First-principles data

r2SCAN run on monoclinic HfO₂, Si–W defect pair (Si_{Hf}–W_{Hf}), defect charge +1, C1 point symmetry finished: mean distance from Si to 3 O neighbours (for the defect's Si) = 1.662 Å, net spin moment = 1 μB
LAK on r2SCAN geometries run on amorphous In-Ga-Zn-O (In:Ga:Zn = 1:4:1), Ga atom (neighbours O at 1.81, 1.84, 1.88 and 1.98 Å; nearest metal Zn at 2.82 Å; 2.61 Å from the defect) at interstitial H (charge +1; as a hydroxyl; nearest metals Ga at 2.5 Å, Ga at 2.6 Å, Ga at 2.6 Å, Ga at 3.1 Å and Ga at 3.2 Å) (remark: such values missed their lab check; a learned potential made the glass; the sign means little, as η is near 1) finished: quadrupole coupling C_Q of ⁷¹Ga = -25.5 MHz, field-gradient asymmetry η = 0.94
r2SCAN on HSE06 geometries run on wurtzite AlN (P63mc), Fe on Al's site, charge -1, spin 2, about Cs symmetry, nucleus: N with 3 Al at 1.84 to 1.85 Å and 1 Fe at 2.04 Å, 2.04 Å from the atom with the most spin, mean of 2 alike finished: quadrupole coupling eQVzz/h of ¹⁴N = -0.17 MHz, net spin on the atom (in its Voronoi cell) = 0.080 electrons
PBEsol run on pristine W(110), band of the skeletal bend at C bonded to three C and Ru (the 3rd highest in wavenumber of 3 such; 2 modes per cell) at the reacting site after the step Ru(dmbd)(CO)3 → Ru(dmbd)(CO)2* + CO* (dmbd = 2,3-dimethylbutadiene), 1.1 nm² surface cell (remark: not checked against measurements; the product may have lower forms) finished: infrared intensity (per cell, field normal to the surface) = 1.4 km/mol
rev-vdW-DF2 run on BH₃* dissociation to BH₂* + H* on Cl/Rh(211) with 5.6 Cl atoms/nm², supercell area of 1.07 nm² (remark: this method missed its lab check on clean surfaces' barriers; any barrier to entering the layer is left out) finished: energy of the transition state relative to the gas-phase reactant = -1.82 eV
PW6B95-D3(BJ)//ωB97X-D3(BJ) run on the gas-phase ligand exchange ZrHF3 + SiH4 → ZrH2F2 + SiH3F (remark: not checked against measurements) finished: reaction enthalpy at 298 K = 109.3 kJ/mol
rev-vdW-DF2 run on bare Al(111), ordered monolayer of the thiol C11H22S (R-SH → RS* + ½ H2, R = undec-10-enyl), 3.63 molecules per nm², 1 per cell finished: number of gauche bonds in the tails = 0 per cell, mean number of bonds to the surface = 2 per molecule, mean bond length from the molecule's S to the surface's Al = 2.45 Å
r2SCAN run on amorphous Ga-Zn oxide (Ga:Zn = 1:2), Zn atom (bonded to 4 O; 3.83 Å from the defect) at an O vacancy (charge 0; the missing O was bonded to 2 Ga and 2 Zn; nearest metals Ga at 1.5 Å, Zn at 1.5 Å, Ga at 1.9 Å, Zn at 2.9 Å and Ga at 3.5 Å) (remark: not checked against measurements; a learned potential made the glass; with the core hole its sign may differ) finished: initial-state Zn 1s binding-energy shift (relative to its element's mean in the defect-free film) = 0.17 eV, initial-state Zn 1s binding-energy shift (relative to the same atom without the defect) = 0.10 eV
PBE0-D3(BJ)/SMD//B3LYP-D4 run on Si–Ge bond oxidation in Si(GeH₃)(SiH₃)(OH)-GeH₃ (SiGe model cluster) by aqueous HO₂⁻, stepwise oxidative pathway, 1 M etchant, 3 added explicit waters (remark: this method missed its lab check; ωB97M-V's barriers for Ge and SiGe are far above those from measured etch rates) finished: Gibbs energy barrier at 25 °C (largest rise from the reactants or any minimum reached first) = 42.8 kJ/mol, log10 of the Eyring rate per bond in s⁻¹ (25 °C, 1 mol/L of etchant) = 5.3
RPBE on r2SCAN geometries run on MgO(100) surface without adsorbates, one impact of a neutral 25 eV Ar atom, incident along the normal, aimed at a point 0.1 Å from the highest Mg atom, on a line that passes 0.10 Å from Mg at the top and 0.09 Å from O 2.1 Å below the top, slab at 0 K, at the moment of the greatest force on the projectile (remark: not checked against measurements; one trajectory, not a mean) finished: potential energy (relative to the slab at rest and the projectile far away) = 11.89 eV
LDA on r2SCAN+rVV10 geometries run on (100) boundary between ferroelectric domains with polarizations 180° apart in tetragonal Pb₀.₆₆₇Ca₀.₃₃₃TiO₃, single random configuration of 180 sites (remark: not checked against measurements; the walls aren't all flat) finished: wall energy = 207 mJ/m²
r2SCAN+rVV10 run on low-cristobalite SiO₂(101) carrying 4.9 single (Q³) SiOH groups per 100 Å², reaction O-GaEt2* + N2H4 → O-GaEt(NHNH2)* + C2H6 (co-reactant's ligand exchange; following O-H* + GaEt3 → O-GaEt2* + C2H6; the grafted Ga is bonded to one O and one OH of the surface), cell area 1.63 nm² (remark: not checked against measurements) finished: reaction energy (from the separated reactants to the separated products) = -0.67 eV, reaction energy (from the separated reactants to the separated products, at the best site found) = -0.83 eV, reaction energy (from the separated reactants to the adsorbed products, before desorption) = -0.97 eV, desorption energy of the gaseous product = 0.30 eV